[r²SCAN] La-Cu-Ga compound LaCu4Ga in Cmmm: G = 42.1 GPa, modulus of elasticity = 112 GPa, Poisson coefficient = 0.32, mass per unit volume = 7.95 g/cm^3, bulk modulus under hydrostatic loading = 106 GPa, universal anisotropic index = 0.21
[r²SCAN] SrCaPd2Sn4 in Amm2: G = 24.6 GPa, modulus of elasticity = 64.7 GPa, Poisson coefficient = 0.32, mass per unit volume = 6.97 g/cm^3, bulk modulus under hydrostatic loading = 55.5 GPa, universal anisotropic index = 1.3
[r²SCAN] strontium iron ruthenium arsenide SrFeRuAs2 in I-4m2: G = 30.3 GPa, modulus of elasticity = 80.6 GPa, Poisson coefficient = 0.33, mass per unit volume = 6.63 g/cm^3, bulk modulus under hydrostatic loading = 77.6 GPa, universal anisotropic index = 0.70
[r²SCAN] barium nickel zirconium sulfide BaNiZrS3 in Cmcm: G = 43.4 GPa, modulus of elasticity = 110 GPa, Poisson coefficient = 0.26, mass per unit volume = 5.13 g/cm^3, bulk modulus under hydrostatic loading = 76.8 GPa, universal anisotropic index = 0.53
[r²SCAN] calcium platinum germanide CaPtGe in Imm2: G = 43.7 GPa, modulus of elasticity = 114 GPa, Poisson coefficient = 0.30, mass per unit volume = 8.61 g/cm^3, bulk modulus under hydrostatic loading = 91.7 GPa, universal anisotropic index = 0.30
[r2SCAN+rVV10] Ba2MgPt in R3m: G = 5.1 GPa, modulus of elasticity = 14.0 GPa, Poisson coefficient = 0.37, mass per unit volume = 5.25 g/cm^3, bulk modulus under hydrostatic loading = 16.8 GPa, universal anisotropic index = 2.4
[r²SCAN] LaIrPtGa5 in Imm2: G = 42.3 GPa, modulus of elasticity = 112 GPa, Poisson coefficient = 0.32, mass per unit volume = 9.79 g/cm^3, bulk modulus under hydrostatic loading = 103 GPa, universal anisotropic index = 0.30
[r²SCAN] Hf3ZnO in Cmcm: G = 89.1 GPa, modulus of elasticity = 226 GPa, Poisson coefficient = 0.27, mass per unit volume = 12.7 g/cm^3, bulk modulus under hydrostatic loading = 161 GPa, universal anisotropic index = 0.50
[r²SCAN] Hf-Nb-In compound HfNbIn2 in P4/mmm: G = 55.1 GPa, modulus of elasticity = 144 GPa, Poisson coefficient = 0.30, mass per unit volume = 10.2 g/cm^3, bulk modulus under hydrostatic loading = 121 GPa, universal anisotropic index = 2.5
[r2SCAN+rVV10] manganese vanadium telluride Mn3VTe8 in R-3m: G = 13.8 GPa, modulus of elasticity = 36.1 GPa, Poisson coefficient = 0.31, mass per unit volume = 6.36 g/cm^3, bulk modulus under hydrostatic loading = 30.9 GPa, universal anisotropic index = 1.3
[r²SCAN] Zr-Fe-Zn compound Zr2Fe2Zn in Immm: G = 46.6 GPa, modulus of elasticity = 124 GPa, Poisson coefficient = 0.32, mass per unit volume = 7.22 g/cm^3, bulk modulus under hydrostatic loading = 117 GPa, universal anisotropic index = 0.79
[r²SCAN] W-Fe-Co compound W2Fe3Co in P6_3/mmc: G = 112 GPa, modulus of elasticity = 290 GPa, Poisson coefficient = 0.29, mass per unit volume = 12.9 g/cm^3, bulk modulus under hydrostatic loading = 234 GPa, universal anisotropic index = 0.10